Computed values

We ran PBEsol on HSE06 geometries on Sb substituting for Ga in cubic GaP (charge -1, spin 1/2, about C3v symmetry, nucleus: P with 4 Ga at 2.34 to 2.36 Å, 5.51 Å from the atom with the most spin, mean of 3 alike) (remark: the isotropic part lacks core polarization; in a test radical the isotropic part was over 25% off the all-electron value) and found that its A_iso(³¹P) is 50.5 MHz and its axial hyperfine parameter b of phosphorus-31 (with A∥ = a + 2b) is 2.42 MHz.
We ran HSE06 hybrid DFT on a Ga dangling bond (backed by two As and one O) with Ge in place of the Ga near the interface of Al2O3 on cation-terminated In0.5Ga0.5As(001) (interface 2: In₀.₅Ga₀.₅As(001)/Al₂O₃, lower In₀.₅Ga₀.₅As face, cation termination, 0.3 Å into In₀.₅Ga₀.₅As) (remark: one site in one model; one charge is only metastable; this method missed its lab check) and found that its defect transition level (0/-1) above EV of In₀.₅Ga₀.₅As is 1.95 eV.
When an O atom (bonded to 3 In at 2.04 to 2.11 Å) in amorphous phase of In-Ga-Zn-O with 10:1:1 cation stoichiometry (sample 6, generated by quenching, no defect introduced) is calculated with HSE06 on r²SCAN geometries (remark: such values missed their lab check; a learned potential made the glass), the ¹⁷O C_Q is 5.80 MHz.
When an O atom (bonded to 1 Ga and 2 Zn; 2.94 Å from the defect) at interstitial H (charge -1; as a hydroxyl; nearest metals Zn at 2.4 Å, Ga at 2.4 Å, Zn at 2.5 Å, Zn at 2.6 Å and Ga at 2.6 Å) in amorphous phase of In-Ga-Zn-O with 1:3:6 cation stoichiometry is calculated with r2SCAN meta-GGA (remark: such values missed their lab check; a learned potential made the glass; metals trap two of the electrons, and in HSE06 such forms are almost never as stable as charge +1; includes a lasting rearrangement of the glass), the ¹⁷O C_Q is 4.54 MHz and the quadrupolar asymmetry is 0.68.